Computed values

| Crystal | Symmetry | Functional | Mean bond length between the Ag site and its 10 nearest neighbours [Å] |
|---|---|---|---|
| AgCu2Al6 | P2/m | DFT (r2SCAN) | 2.660 |
| monoclinic AgPdNi2Si4 | Pm | DFT-PBEsol | 2.632 |